## Na2As (P-62m)
r2SCAN meta-GGA results
transparency bandwidth above the lowest plasmon energy: 0.48 eV
spectral bandwidth of optical hyperbolicity: 2.52 eV
chroma: 2
CIELAB lightness: 74
red–green coordinate a*: -1
CIE b*: 2

## Y14Cu2P6S7 (R-3m)
r2SCAN meta-GGA results
transparency bandwidth above the lowest plasmon energy: 0.00 eV
spectral bandwidth of optical hyperbolicity: 0.00 eV
chroma: 26
CIELAB lightness: 42
red–green coordinate a*: 14
CIE b*: -21

## Ba4PbBi2SnO12 (R-3)
r2SCAN meta-GGA results
transparency bandwidth above the lowest plasmon energy: 0.30 eV
spectral bandwidth of optical hyperbolicity: 0.00 eV
chroma: 3
CIELAB lightness: 42
red–green coordinate a*: 0.00
CIE b*: 3

## MgSc2Hf2TiN6 (C2/m)
r2SCAN meta-GGA results
transparency bandwidth above the lowest plasmon energy: 0.00 eV
spectral bandwidth of optical hyperbolicity: 0.00 eV
chroma: 25
CIELAB lightness: 44
red–green coordinate a*: 18
CIE b*: -18